Computed values

formula & symmetry & system & theory & remark & result \\
\hline
Ta4W2TiAl & P4/mmm & 2 + 2 superlattice & r2SCAN meta-GGA & - & energy of formation -0.07 eV/atom \\
triclinic ordered Rb$_{0.5}$K$_{0.5}$HSO$_{3}$ & P1, no. 1 & 1:1 superlattice & HSE06 hybrid DFT & - & mean distance from Rb to its 8 nearest neighbours 3.037 Å \\
tetragonal BaPdRuGe$_{2}$ & I-4m2, no. 119 & - & DFT-LDA & - & energy of formation -0.60 eV/atom \\
monoclinic CoAgCu$_{4}$ & C2/m, no. 12 & 2:2 superlattice & HISS & - & calculated band gap 0.00 eV \\
monoclinic CoVS$_{3}$ & P2$_{1}$/m, no. 11 & - & optPBE-vdW & - & density of states within about 0.4 eV of the Fermi level 0.589 states/eV per atom \\
LuScSe2 & P-6m2 & 2 + 2 superlattice & PET-MAD-S 1.6 (machine-learned potential) & - & elastic Debye temperature 304.6 K \\
rhombohedral ordered CdSe$_{0.25}$Te$_{0.75}$ & R3m, no. 160 & - & GGA-PBEsol & - & lattice constant a 4.523 Å; lattice constant c 44.25 Å; density 5.791 g/cm³; mean distance to the nearest neighbour 2.744 Å; mean distance from Cd to its 4 nearest neighbours 2.770 Å \\
CoPdPt6Si4 & Pm & - & MS-PBEl & doubtful: it includes the strain energy of another functional's geometry & energy of formation -0.59 eV/atom \\
rhombohedral ordered ScTe$_{0.5}$Se$_{0.25}$S$_{0.25}$ & R3m, no. 160 & 1:1 superlattice & PET-OMAD-S (machine-learned potential) & - & elastic constant C44 61.70 GPa; Poisson's ratio (Hill average) 0.240; longitudinal speed of sound in a polycrystal 5.221 km/s; transverse speed of sound in a polycrystal 3.053 km/s; elastic Debye temperature 364.6 K \\
tetragonal CuNiO$_{2}$ & P-4m2, no. 115 & 2:2 superlattice & HSE06 hybrid DFT & - & density of states within about 0.4 eV of the Fermi level 0.278 states/eV per atom \\
Pt2Mo-type MoNi$_{2}$ & - & - & GGA-PBEsol & - & bulk modulus 261 GPa \\
hexagonal HfTi$_{6}$In & P-6m2, no. 187 & - & HSE06 hybrid DFT & doubtful: it includes the strain energy of another functional's geometry & energy of formation -0.01 eV/atom \\